First-principles data

crystal  case  method  remark  mean cation Bader charge in cation layer 1 (counted from the surface, mean of both faces) [e]  mean cation Bader charge in cation layer 2 (counted from the surface, mean of both faces) [e]  mean cation Bader charge in cation layer 3 (counted from the surface, mean of both faces) [e]
substrate-free Hf0.5Zr0.5O2 film 6 cation layers thick, cut parallel to the (001) plane of the monoclinic P21/c crystal  alternating Hf and Zr planes, 2 O per surface per 27 Å² cell replaced by 2 F each  r2SCAN+rVV10  not checked against measurements  2.75  2.66  2.66